* W(110) (clean surface), reaction Si(OH)(OtBu)3 → Si(OtBu)3* + OH* (Si(OH)(OtBu)3 = tris(tert-butoxy)(hydroxy)silane) at a full inhibitor layer of (dimethylamino)trimethylsilane (bound by SiMe3(NMe2) → SiC5H14N* + ½ H2; 2.0 per nm²), less one molecule per cell,, 1.48 nm² surface unit cell, gas-phase pressure of 10 Pa: transition-state theory on optB88-vdW//r2SCAN+rVV10 (remark: not checked against measurements; with estimated vibrations) Arrhenius activation energy at 250 °C, relative to the adsorbed state 1.48 eV, lg(k/s⁻¹) for the reaction starting from the adsorbed state, 250 °C -2.8, common logarithm of the rate coefficient for the reverse process (per second) at 250 °C 2.5, log10 of the one-way (forward) rate per site in s⁻¹ at 250 °C, with no reverse reaction -3.4
* amorphous HfO2 surface with an OH density of 6.7 nm⁻², reaction [C8H17O3P]H* + HfCp(NMe2)3 → [C8H17O3P]Hf(C5H5)(NMe2)2* + HNMe2 (HfCp(NMe2)3 = (cyclopentadienyl)tris(dimethylamido)hafnium) at a full inhibitor layer of octylphosphonic acid (bound by OctPO3H2 + OH* → PC8H17O3* + H* + H2O; 5.0 per nm²), less one molecule per cell,, 1.19 nm² surface unit cell, gas-phase pressure of 10 Pa: transition-state theory on HSE06-D3(BJ)//r2SCAN+rVV10 (remark: not checked against measurements; from a constrained structure, not a true saddle; one patch of a glass that a learned potential made; the reference layer relaxed to a lower form; with estimated vibrations) Arrhenius activation energy at 250 °C, relative to the adsorbed state 5.04 eV, lg(k/s⁻¹) for the reaction starting from the adsorbed state, 250 °C -40.4, log10 of the probability of reaction per gas-surface collision at 250 °C -53.5
* Ru(0001) (clean surface), reaction HfCp(NMe2)3 → C11H22HfN3* + H* (by C-H scission; HfCp(NMe2)3 = (cyclopentadienyl)tris(dimethylamido)hafnium) at a full inhibitor layer of butyl(dimethylamino)dimethylsilane (bound by SiMe2(nBu)(NMe2) → SiC8H20N* + ½ H2; 1.9 per nm²), less one molecule per cell,, 1.57 nm² surface unit cell, gas-phase pressure of 10 Pa: transition-state theory on r2SCAN+rVV10 (remark: not checked against measurements; an unconfirmed saddle; the inhibitors move aside, over an unknown barrier; with estimated vibrations) Arrhenius activation energy at 250 °C, relative to the adsorbed state 0.50 eV, log10 of the prefactor of the reaction from the adsorbed state in s⁻¹ at 250 °C 13.1, lg(k/s⁻¹) for the reaction starting from the adsorbed state, 250 °C 8.3, common logarithm of the rate coefficient for the reverse process (per second) at 250 °C 5.1, log10 of the probability of reaction per gas-surface collision at 250 °C 0.0
* TiN(111) ending in a complete oxygen layer at the would-be nitrogen sites, with every third O atom bonded to H, reaction O-H* + Hf(NMe2)4 → O-Hf(NMe2)3* + HNMe2 (Hf(NMe2)4 = tetrakis(dimethylamido)hafnium) at a full inhibitor layer of 3-hexyne (bound by hexyne + H* → C6H11*; 3.1 per nm²), 1.62 nm² surface unit cell, gas-phase pressure of 10 Pa: transition-state theory on r2SCAN+rVV10 (remark: not checked against measurements; from a constrained structure, not a true saddle; with estimated vibrations) Arrhenius activation energy at 250 °C, relative to the adsorbed state 5.52 eV, log10 of the prefactor of the reaction from the adsorbed state in s⁻¹ at 250 °C 9.9, lg(k/s⁻¹) for the reaction starting from the adsorbed state, 250 °C -43.3, log10 of the probability of reaction per gas-surface collision at 250 °C -56.8
* amorphous SiO2 surface with an OH density of 4.1 nm⁻², reaction O-H* + Ru(EtCp)(NC4H4) → O-Ru(EtCp)* + pyrrole (Ru(EtCp)(NC4H4) = (ethylcyclopentadienyl)(pyrrolyl)ruthenium) at a full inhibitor layer of (dimethylamino)trimethylsilane (bound by SiMe3(NMe2) + H* → SiC3H9* + C2H7N; 2.8 per nm²), 1.45 nm² surface unit cell, gas-phase pressure of 10 Pa: transition-state theory on rev-vdW-DF2//r2SCAN+rVV10 (remark: not checked against measurements; one patch of a glass that a learned potential made; the slab has a lower form; with estimated vibrations) Arrhenius activation energy at 250 °C, relative to the adsorbed state 0.71 eV, lg(k/s⁻¹) for the reaction starting from the adsorbed state, 250 °C 5.2, log10 of the probability of reaction per gas-surface collision at 250 °C -12.4
* Cu(111) (clean surface), reaction [C6H6N]* + Ta(NMe2)5 → NMe2* + [C6H6N]Ta(NMe2)4 (Ta(NMe2)5 = pentakis(dimethylamido)tantalum) at a full inhibitor layer of aniline (bound by aniline → C6H6N* + ½ H2; 5.4 per nm²), less one molecule per cell,, 1.48 nm² surface unit cell, gas-phase pressure of 10 Pa: transition-state theory on rev-vdW-DF2//r2SCAN+rVV10 (remark: not checked against measurements; a surface atom is drawn up, over an unknown barrier; an inhibitor lifts off the surface, over an unknown barrier; from a constrained structure, not a true saddle; the products lie above the transition state; with estimated vibrations) Arrhenius activation energy at 250 °C, relative to the adsorbed state 1.74 eV, lg(k/s⁻¹) for the reaction starting from the adsorbed state, 250 °C -2.6, log10 of the probability of reaction per gas-surface collision at 250 °C -17.9